At the r2SCAN+rVV10 level, a slab model of the orthorhombic Pca21 ZrO₂ (100) surface (free-standing, 6 cation layers) (polar c axis, coverage of 2 HCl per 26 Å² on each face) (remark: not checked against measurements) shows an avg. bond length of surface Cl (bound to 1 cation) of 2.52 Å, an average Bader charge of surface Cl bonded to 1 cation of -0.68 e, a ⟨M–Cl⟩ bond length of 2-coordinated surface Cl atoms of 2.68 Å, a mean Bader charge qB of μ_2-Cl at the surface of -0.66 e, a ⟨M–O⟩ bond length of 3-coordinated surface O atoms of 2.11 Å and a mean Bader charge qB of μ_3-O at the surface of -1.31 e.

At the r2SCAN+rVV10 level, a slab model of the orthorhombic Pca21 HfO₂ (111) surface (free-standing, 5 cation layers) (polar c axis, coverage of 1 HCl per 45 Å² on each face) (remark: not checked against measurements) shows a mean bond length of Cl bound to 1 cation (at the polarization's negative face) of 2.45 Å, a mean Bader charge of Cl bound to 1 cation (at the polarization's negative face) of -0.67 e, an average M–O_2c bond length on the negative polar face of 1.98 Å, a mean net atomic charge from Bader analysis for oxygen bonded to 2 cations on the face at the negative end of the polarisation of -1.26 e, an average M–O_3c bond length on the negative polar face of 2.11 Å and a mean net atomic charge from Bader analysis for oxygen bonded to 3 cations on the face at the negative end of the polarisation of -1.31 e.

At the r2SCAN+rVV10 level, a slab model of the orthorhombic Pca21 Hf₀.₅Zr₀.₅O₂ (011) surface (free-standing, 8 cation layers) (c as the polar axis, Hf layers alternating with Zr layers, each surface carrying 3 adsorbed HCl per 37 Å²) (remark: not checked against measurements; it may have no barrier to the lower form; only metastable) shows a mean bond length of Cl bound to 1 cation (at the polarization's positive face) of 2.42 Å, a mean Bader charge of Cl bound to 1 cation (at the polarization's positive face) of -0.65 e, an average metal–chlorine bond distance for Cl bonded to 2 cations at the positively poled surface of 2.65 Å, a ⟨q_Bader⟩ of Cl_2c at the positive polar surface of -0.70 e, an average metal–oxygen bond distance for O bonded to 3 cations at the positively poled surface of 2.07 Å and a ⟨q_Bader⟩ of O_3c at the positive polar surface of -1.29 e.

At the r2SCAN+rVV10 level, a free-standing (110) film of 8 cation layers cut from cubic (fluorite, Fm-3m) CeO2 (with 1 × (O replaced by 2 Cl) on each face per 42 Å² cell) (remark: not checked against measurements) shows an avg. bond length of surface Cl (bound to 1 cation) of 2.57 Å, an average Bader charge of surface Cl bonded to 1 cation of -0.59 e, a ⟨M–Cl⟩ bond length of 3-coordinated surface Cl atoms of 2.92 Å, a mean Bader charge qB of μ_3-Cl at the surface of -0.67 e, a ⟨M–O⟩ bond length of 3-coordinated surface O atoms of 2.25 Å and a mean Bader charge qB of μ_3-O at the surface of -1.12 e.